Simulation summary

amorphous InGaZnO4 of low density (5.24 g/cm³), In atom (with a share of the trapped electrons; neighbours O at 2.10, 2.19, 2.34 and 2.63 Å; nearest metal Zn at 2.86 Å; 2.0 Å from the defect) at an O vacancy holding one H (charge -1; as H on metal; the missing O was bonded to 1 In, 2 Ga and 1 Zn; nearest metals Zn at 1.6 Å, In at 2.0 Å, Ga at 2.3 Å, In at 3.2 Å and Ga at 3.4 Å) by DFT-r2SCAN (remark: not checked against measurements; a learned potential made the glass; it may ionize in a larger cell; metals trap two of the electrons, and in HSE06 such forms are almost never as stable as charge +1; without the cell's charged background, about 0.2 eV higher per unit of positive charge; with the core hole its sign may differ) => In 1s XPS binding energy shift (initial-state approximation) referenced to the mean of all In sites in the defect-free film -0.25 eV, initial-state In 1s core-level shift (CLS) from the same atom's binding energy in the pristine structure -0.22 eV